First-principles data

According to r2SCAN+D3(BJ), Pt$_{2}$Se$_{3}$ [#166] ((0001)-plane biaxial strain: -1%) has an electronic density of states near the Fermi level (within about 0.2 eV) of 0.237 states/eV per atom, a strain energy E$_{s}$ of 2.439 meV atom⁻¹ and a ⟨σ$_{∥}$⟩ (tension positive) of -1.943 GPa.
According to r2SCAN-L, Hf$_{4}$InC$_{2}$Sb [#187] (at 5 GPa) (remark: doubtful: the average over energy may be far from the value at the Fermi level itself, and can even change the other way) has an electronic density of states near the Fermi level (within about 0.2 eV) of 0.350 states/eV per atom.
At the HSE12s level, Hf$_{4}$TiMo [#38] (at 2 GPa) shows an electronic density of states near the Fermi level (within about 0.2 eV) of 0.787 states/eV per atom.
According to GAM, Nb3Cu5 [P4/mmm] has an electronic density of states near the Fermi level (within about 0.2 eV) of 0.826 states/eV per atom.
At the GGA-PBEsol level, MoMn$_{2}$Al$_{5}$ [#139] shows an electronic density of states near the Fermi level (within about 0.2 eV) of 0.600 states/eV per atom, a degree of spin polarisation around E$_{F}$ of -8.53 % and a maximum local spin moment of 2.078 Bohr magnetons.
At the WC level, TiPtNi$_{2}$Si$_{4}$ [#6] shows an electronic density of states near the Fermi level (within about 0.2 eV) of 0.580 states/eV per atom.
At the GW (G₀W₀@PBE) level, 2H-tantalum disulphide shows an electronic density of states near the Fermi level (within about 0.2 eV) of 0.733 states/eV per atom.
At the GGA-PBEsol level, Ti$_{3}$Cr$_{5}$ [#229] (remark: doubtful) shows an electronic density of states near the Fermi level (within about 0.2 eV) of 1.412 states/eV per atom, a degree of spin polarisation around E$_{F}$ of -27.40 % and a maximum local spin moment of 0.616 Bohr magnetons.
At the LDA level, tungsten digermanide [#70] (keeping the TiGe$_{2}$ lattice) shows an electronic density of states near the Fermi level (within about 0.2 eV) of 0.425 states/eV per atom.
At the mBEEF level, IrCoSi [#129] shows an electronic density of states near the Fermi level (within about 0.2 eV) of 0.869 states/eV per atom.
According to LDA, Zr$_{6}$CuP$_{2}$ [#189] has an electronic density of states near the Fermi level (within about 0.2 eV) of 0.935 states/eV per atom.
At the HSE level, Ag6CdGa [P4/mmm] shows an electronic density of states near the Fermi level (within about 0.2 eV) of 0.286 states/eV per atom.